Calculations on interstitial carbon close to the interface of SiO$_{2}$ with the (11$\bar{2}$0) face of 4H-SiC (1.3 Å into the amorphous SiO2 from interface 2, bonded to 1 C + 1 H + 1 O + 1 Si at charge +2, bonded to 1 O + 2 Si at charge -2) with r2SCAN meta-GGA (remark: one site in one model; one charge is only metastable; the defect moves or rebonds away from this site; the same calculation in HSE06 missed its lab check) yield a (+1/0) charge transition level above the VBM of 4H-SiC of -0.01 eV.